{"formula": "orthorhombic GeSe", "sg": "No. 63", "xc": "r2SCAN+D4", "total magnetic moment per atom [Bohr magnetons per atom]": 0.00}
{"formula": "tetragonal Be6As2Se3", "sg": "No. 119", "xc": "r2SCAN+rVV10", "total magnetic moment per atom [Bohr magnetons per atom]": 0.00}
{"formula": "monoclinic Cu2NiMnO4", "sg": "No. 15", "xc": "r2SCAN", "shear modulus μ [GPa]": 57, "Young's modulus E [GPa]": 154}
{"formula": "Sc2Hf2C3Cl2", "sg": "P-3m1", "xc": "r2SCAN", "ΔEf [eV per atom]": -1.48}
{"formula": "Cd7ZnTe8", "sg": "F-43m", "case": "(110) surface", "xc": "r2SCAN+rVV10", "γ_surf [J/m2]": 0.37}
{"formula": "tetragonal SrPtH4", "sg": "No. 140", "xc": "a fit to the RPA's screening (on r2SCAN's bands)", "inverse screening length μ [Å⁻¹]": 1.28}
{"formula": "YAlSi", "sg": "P63/mmc", "case": "(10-12) surface", "xc": "r2SCAN", "γ_surf [J/m2]": 1.20}
{"formula": "orthorhombic Cs4GaAlBi4", "sg": "No. 62", "xc": "r2SCAN", "ρ_calc [g/cm³]": 5.27, "E_compound − E_competing phases [meV/atom]": -1, "E_coh [eV per atom]": 2.30}